Computed values

* gas-phase reaction Co(CO)4 → Co(CO)3 + CO: optB88-vdW//PBE0-D3(BJ) (remark: the same calculation in ωB97M-V missed its lab check) ΔH_rxn at 298 K 152.9 kJ/mol
* MoO₂Br₂ + H₂O → MoO(OH)₂Br₂ (addition, gas phase): PW6B95-D3(BJ)//ωB97X-D3(BJ) (remark: not checked against measurements) heat of reaction ΔH at 298 K 3.3 kJ/mol
* protolytic elimination of HCl from TaCl₅ + CH₃OH to form Ta(CH₃O)Cl₄ in the gas phase: ωB97M-V//ωB97X-D3(BJ) (remark: this method missed its lab check on transition metals' reaction enthalpies) heat of reaction ΔH at 298 K -38.7 kJ/mol, reaction Gibbs free energy (T = 100 °C, p = 1 bar) -37.0 kJ/mol, reaction Gibbs free energy (T = 200 °C, p = 1 bar) -36.2 kJ/mol, reaction Gibbs free energy (T = 300 °C, p = 1 bar) -35.3 kJ/mol, reaction Gibbs free energy (T = 400 °C, p = 1 bar) -34.5 kJ/mol
* gas-phase ligand exchange NbH3Cp2 + SiH3N(CH3)2 → NbH2(N(CH3)2)Cp2 + SiH4: PW6B95-D3(BJ)//ωB97X-D3(BJ) (remark: not checked against measurements) heat of reaction ΔH at 298 K 69.9 kJ/mol
* bimolecular gas-phase insertion step SiCl₂ + HfI₄ → Hf(SiCl₂I)I₃: r2SCAN-D4//ωB97X-D3(BJ) (remark: the same calculation in ωB97M-V missed its lab check on transition metals' reaction enthalpies; the bond is only partly broken in the product) heat of reaction ΔH at 298 K -65.7 kJ/mol
* gas-phase reaction Al(Me-amd)(C2H5)2 → Al(Me-amd)(C2H5) + C2H5, Me-amd: N,N'-dimethylacetamidinate: ωB97M(2)//PBE0-D3(BJ) (remark: not checked against measurements) ΔH_rxn at 298 K 339.0 kJ/mol
* the gas-phase reaction Al(iPr-amd)I2 → AlI2 + iPr-amd, iPr-amd: N,N'-diisopropylacetamidinate: PBE0-D3(BJ) (remark: not checked against measurements) ΔH_rxn at 298 K 496.5 kJ/mol, entropy change on reaction at a temperature of 298 K and a pressure of 1 bar 210 J/(mol K)
* protolytic elimination of HCl from NbCl₅ + HI to form NbCl₄I in the gas phase: PW6B95-D3(BJ)//ωB97X-D3(BJ) (remark: the same calculation in ωB97M-V missed its lab check on transition metals' reaction enthalpies) heat of reaction ΔH at 298 K 3.0 kJ/mol
* gas-phase reaction OCHCHCO → CHCHO + CO: ωB97M(2)//PBE0-D3(BJ) (remark: not checked against measurements; a species has a lower, rearranged form) ΔH_rxn at 298 K 319.1 kJ/mol
* vapor-phase ligand metathesis of MoO₂I₂ with SiH₂Cl₂ giving MoH(O)₂I and SiHCl₂I: PW6B95-D3(BJ)//ωB97X-D3(BJ) (remark: not checked against measurements) heat of reaction ΔH at 298 K 61.9 kJ/mol
* gas-phase reaction ZnH(tBu) → ZnH2 + Me2C=CH2: PBE0-D3(BJ) (remark: not checked against measurements) heat of reaction at 298 K (ΔH, negative if exothermic) 79.1 kJ/mol, reaction entropy at a temperature of 298 K and a pressure of 1 bar 147 J/(mol K)
* gas-phase reaction Zr(OMe)4 + H2O → Zr(OH)(OMe)3 + MeOH: PBE0-D3(BJ) (remark: not checked against measurements) heat of reaction at 298 K (ΔH, negative if exothermic) 10.7 kJ/mol, reaction entropy at a temperature of 298 K and a pressure of 1 bar 44 J/(mol K)
* gas-phase reaction Ir(hfac)(CO)2 → Ir(CF3)(CO)2 + CF3C(O)CHCO, hfac: hexafluoroacetylacetonate: PBE0-D3(BJ) (remark: not checked against measurements) ΔH_rxn at 298 K 293.7 kJ/mol, entropy change on reaction at a temperature of 298 K and a pressure of 1 bar 232 J/(mol K)
* gas-phase reaction AsH2(NHMe) → AsH3 + HN=CH2: ωB97M-V//PBE0-D3(BJ) (remark: not checked against measurements) heat of reaction at 298 K (ΔH, negative if exothermic) 73.1 kJ/mol, free energy change ΔG for the reaction at 298 K, 1 bar 30 kJ/mol, free energy change ΔG for the reaction at 500 K, 1 bar 0.0 kJ/mol, free energy change ΔG for the reaction at 700 K, 1 bar -28 kJ/mol
* the gas-phase silylation Rh(CH2CHCH2)3 + Si2H6 → Rh(CH2CHCH2)2(SiH3) + SiH3CH2CHCH2: r2SCAN-D4//ωB97X-D3(BJ) (remark: not checked against measurements) heat of reaction ΔH at 298 K -36.4 kJ/mol
* the gas-phase ligand exchange RhF6 + SiH2Cl2 → RhHF5 + SiHCl2F: PBE0-D3(BJ)//ωB97X-D3(BJ) (remark: not checked against measurements; a species has a lower, rearranged form) heat of reaction ΔH at 298 K -194.2 kJ/mol
* gas-phase reaction Al(NEtMe)3 + H2S → Al(NEtMe)2(SH) + HNEtMe: PBE0-D3(BJ) (remark: not checked against measurements) heat of reaction at 298 K (ΔH, negative if exothermic) -37.5 kJ/mol, reaction entropy at a temperature of 298 K and a pressure of 1 bar 34 J/(mol K)
* the gas-phase reaction Al(CH3)3 + Si(OCH3)(OSiH3)3 → Al(OSi(OSiH3)3)(CH3)2 + C2H6, second reactant: a molecular model of a methoxy group; surface modeled: silica: r2SCAN-D4//ωB97X-D3(BJ) (remark: not checked against measurements; the new group bends back onto the metal, which a surface may not allow) heat of reaction ΔH at 298 K -225.9 kJ/mol
* the gas-phase reaction B(OMe)3 → BH(OMe)2 + HCHO: ωB97M(2)//PBE0-D3(BJ) (remark: not checked against measurements) heat of reaction at 298 K (ΔH, negative if exothermic) 206.2 kJ/mol
* gas-phase reaction AlCl2(OtBu) → AlCl2(OH) + Me2C=CH2: PBE0-D3(BJ) (remark: not checked against measurements) heat of reaction at 298 K (ΔH, negative if exothermic) 66.6 kJ/mol, reaction entropy at a temperature of 298 K and a pressure of 1 bar 183 J/(mol K)
* the gas-phase reaction AlH(CH3)Cl → AlHCl + CH3: CCSD(T)//PBE0-D3(BJ) (remark: not checked against measurements) ΔH_rxn at 298 K 345.0 kJ/mol
* gas-phase silyl group transfer between SiF₄ and SiH₄ producing SiH₃SiF₃ and HF: PBE0-D3(BJ)//ωB97X-D3(BJ) (remark: not checked against measurements) heat of reaction ΔH at 298 K 138.9 kJ/mol
* gas-phase oxidative-addition pathway from Pt(CH₃)₂(CO) + HCl to PtH(CH₃)₂Cl(CO): PW6B95-D3(BJ)//ωB97X-D3(BJ) (remark: the same calculation in ωB97M-V missed its lab check on transition metals' reaction enthalpies; a species has a lower, rearranged form) heat of reaction ΔH at 298 K -34.5 kJ/mol
* gas-phase reaction Bi(OEt)3 + H2O → Bi(OH)(OEt)2 + EtOH: ωB97M-V//PBE0-D3(BJ) (remark: not checked against measurements) heat of reaction at 298 K (ΔH, negative if exothermic) 2.3 kJ/mol, free energy change ΔG for the reaction at 298 K, 1 bar -4 kJ/mol, free energy change ΔG for the reaction at 500 K, 1 bar -11 kJ/mol, free energy change ΔG for the reaction at 700 K, 1 bar -17 kJ/mol
* gas-phase reaction SiBr(CH3)3 → C2H6 + SiBrCH3: RPBE//PBE0-D3(BJ) (remark: not checked against measurements) ΔH_rxn at 298 K 204.0 kJ/mol
* gas-phase reaction Al(N(CH3)2)F2 → AlF2 + N(CH3)2: r2SCAN+rVV10//PBE0-D3(BJ) (remark: not checked against measurements) ΔH_rxn at 298 K 360.5 kJ/mol
* gas-phase reaction Ge(OMe)4 + NH3 → Ge(NH2)(OMe)3 + MeOH: r2SCAN-D4//PBE0-D3(BJ) (remark: not checked against measurements) heat of reaction at 298 K (ΔH, negative if exothermic) 24.3 kJ/mol
* the gas-phase reaction SiH3(vinyl) → SiH2 + C2H4: ωB97M(2)//PBE0-D3(BJ) (remark: not checked against measurements) heat of reaction at 298 K (ΔH, negative if exothermic) 229.2 kJ/mol
* vapor-phase ligand metathesis of TaI₅ with Al(C₂H₅)₃ giving Ta(C₂H₅)I₄ and Al(C₂H₅)₂I: r2SCAN-D4//ωB97X-D3(BJ) (remark: not checked against measurements) heat of reaction ΔH at 298 K -48.9 kJ/mol
* gas-phase reaction Si(nPr)(OMe)3 + HF → Si(nPr)F(OMe)2 + MeOH: CCSD(T)//PBE0-D3(BJ) (remark: not checked against measurements) heat of reaction at 298 K (ΔH, negative if exothermic) -40.7 kJ/mol
* gas-phase oxidative-addition pathway from RhCl(CO)₂ + CH₃OH to RhH(CH₃O)Cl(CO)₂: PBE0-D3(BJ)//ωB97X-D3(BJ) (remark: the same calculation in ωB97M-V missed its lab check on transition metals' reaction enthalpies) heat of reaction ΔH at 298 K 38.7 kJ/mol
* gas-phase reaction Ir(acac)(CO)2 → Ir(acac)(CO) + CO, acac: acetylacetonate: rev-vdW-DF2//PBE0-D3(BJ) (remark: not checked against measurements) ΔH_rxn at 298 K 294.5 kJ/mol